Task: estimate the r2SCAN shifted to the HSE06 gap result for AgVO3 (P21/m).
Answer: onset of direct absorption at 1 per μm 3.24 eV, calculated onset above band gap 0.34 eV, onset of direct absorption at 10 per μm 3.29 eV, direct absorption at 589 nm 0.00 per μm and efficiency of an ideal solar cell 0.5 μm thick by direct absorption 2.3 %

Q: What does r2SCAN shifted to the HSE06 gap give for SrTa2O6 (P-31m)?
A: The onset of direct absorption at 1 per μm is 6.09 eV, the calculated onset above band gap is 0.03 eV, the onset of direct absorption at 10 per μm is 6.33 eV, the direct absorption at 589 nm is 0.00 per μm and the efficiency of an ideal solar cell 0.5 μm thick by direct absorption is 0.0 %.